Within DFT-r2SCAN, Bi₃SbGe₂O₁₀ (P1, #1) is found to have a mean nearest-neighbour (NN) distance of antimony for a coordination number of 6 of 2.374 angstrom.

Within r2SCAN+D3(BJ), BiSb₃Te₆ (Pm, #6) is found to have a mean nearest-neighbour (NN) distance of antimony for a coordination number of 6 of 3.088 angstrom and a mean nearest-neighbour (NN) distance of bismuth for a coordination number of 6 of 3.139 angstrom.